## an O vacancy holding one H in amorphous InGaZnO4 of low density (5.53 g/cm³)
HSE06 (relaxed in HSE06) results
remark: a learned potential made the glass; not checked against measurements; the RPA puts such levels lower in energy; some of its traps are shallow in r2SCAN, and may ionise in a larger cell
site-to-site standard deviation of the +1/-1 thermodynamic transition level: 0.28 eV
std. dev. of ε(+1/-1) across sites, each charge state taken after any hop to lower energy: 0.25 eV

## α-cristobalite SiO2(101) with 4.9 single silanols per nm², Cl atom (in Cl3H2HfO2Y; bonded to Hf; accepting an H bond from O; one of 3 alike) of the adsorbed product of the step Y-O-H* + HfCl4 → Y-O-HfCl3* + HCl (earlier: YCp3 binds at O-H and loses Cp as CpH, then H2O replaces the grafted group's Cp with OH, releasing CpH (twice)), coverage 0.61 per nm²
r2SCAN ΔSCF on r2SCAN+rVV10 geometries results
remark: not checked against measurements; one OH had gained or lost an atom beforehand, which the equation doesn't show; the product may have lower forms
Cl 2p3/2 core-level shift with respect to Hf-bound Cl in gaseous HfCl4: -0.74 eV
initial-state contribution to the Cl 2p3/2 core-level shift relative to Cl bonded to Hf in gas-phase HfCl4: -0.19 eV
core-hole screening part of the Cl 2p3/2 CLS relative to Cl bonded to Hf in an isolated HfCl4 molecule: -0.55 eV